Q: What does r2SCAN meta-GGA give for Al-site C in alpha-aluminum oxide (in its lowest form at each charge) (remark: not checked against measurements)?
A: The lowest principal value of the elastic dipole tensor for q = +1, EF = E_VBM (positive = expansive) is -2.9 eV, the P2 (principal elastic dipole components ordered P1 ≤ P2 ≤ P3, positive = expansive), q = +1, EF = E_VBM is -2.9 eV and the highest elastic dipole principal value for the defect with charge +1, Fermi level at the top of the valence band (expansion positive) is 15.4 eV.

Task: estimate the r²SCAN+rVV10 result for (2,4-dimethylpentadienyl)(ethylcyclopentadienyl)ruthenium adsorbed on a full inhibitor layer of butanal (bound by butanal → C4H7O* + ½ H2; 5.6 per nm²) on bare TiN(100) slab (1.78 nm² cell).
Answer: nearest molecule-to-inhibitor H-H distance 2.16 Å, height of the precursor Ru atom above the topmost heavy atom of the undisturbed layer 1.8 Å and net Bader charge of the adsorbed molecule 0.00 e

Task: estimate the LC-ωPBE-D3(BJ)/SMD//B3LYP-D4 result for NH₄⁺-assisted Ta–O cleavage by aqueous HF₂⁻ in the TaO(OH)₂-OTaO(OH)₂ model of Ta₂O₅ (3 further explicit waters, etchant at 1 mol/L, its parts already together, a path on which the metal first binds the new group) (remark: this method missed its lab check; the change with temperature is unreliable; rough, as its top isn't a saddle; the metal has fewer neighbors than in many solids, so may react far more easily than its film; the metal may hold too few waters; ωB97M-V's barriers on metals are below measured ones; forms with a further bridge, which can be much lower, were left out).
Answer: common logarithm of the transition-state theory (TST) rate per bond per second with 1 molar pre-associated etchant at 80 °C 2.5

Q: What does r²SCAN-D4//ωB97X-D3(BJ) give for the gas-phase dissociative ionization e⁻ + Ta(NEt)H3 → Ta(NEt)H2⁺ + H + 2 e⁻ (remark: not checked against measurements)?
A: The reaction threshold energy from thermochemistry at 0 K is 10.39 eV.